First-principles data

formula; space group; theory; result
Pd5PtSb2; Pbam; r²SCAN; "interband part of Im ε(ω) at a photon energy of 3 eV 13; interband part of Im ε(ω) at a photon energy of 5 eV 7.3"
La5Rh2Ge5; C2/m, monoclinic; r²SCAN; "La 5d electron count per atom (filled states) 2.0; mean energy of the filled lanthanum 5d states measured from the Fermi level -2.18 eV; La 4f electron count per atom (filled states) 0.2; mean energy of the filled lanthanum 4f states measured from the Fermi level -1.34 eV; Rh 4d electron count per atom (filled states) 8.3; mean energy of the filled rhodium 4d states measured from the Fermi level -2.43 eV"
KF3; P212121; r²SCAN; average volume per atom 15.8 Å^3/atom
TiPd5Sn; P4/mmm; r²SCAN; DOS(EF) 0.22 per eV per atom
Li2AgPuCl6; R3; r2SCAN+U; "mean atoms-in-molecules (AIM) basin volume for Li 3.8 Å3; mean atoms-in-molecules (AIM) basin volume for Ag 20.6 Å3; mean atoms-in-molecules (AIM) basin volume for Pu 20.8 Å3; mean atoms-in-molecules (AIM) basin volume for Cl 30.6 Å3"
aluminum fluoride; Im-3, cubic; r²SCAN; average electron effective mass 0.56 m₀
V5WAl2; Pbam, orthorhombic; r²SCAN; "partial DOS of V 3d states at EF per eV and V atom 0.98; partial DOS of W 5d states at EF per eV and W atom 0.29; partial DOS of Al 3p states at EF per eV and Al atom 0.10"
TlRa2LaCu2O7; Pmm2, orthorhombic; r²SCAN; energy separation to the next valence band of the same spin 0.00 eV